A Ca-on-Ba substitution in triclinic At1 Ba2 N2 (P-1, #2) (1 out of 12) was studied in DFT-PBEsol, where its cell parameter a equals 4.390 Å, its b equals 7.269 Å, its c-axis length equals 8.673 Å, its average distance from the dopant site to its 5 nearest neighbors equals 2.536 Å and its relative variation of the volume per atom equals -1.755 %.